First-principles data

CaPt₄Si₂ in P4₂/mnm by DFT (r2SCAN) => ΔH_f -0.92 eV atom⁻¹
Mg₂ScSbO₆(21̄1̄6) in R3 by DFT (r2SCAN) => surface energy γ 1.72 J/m^2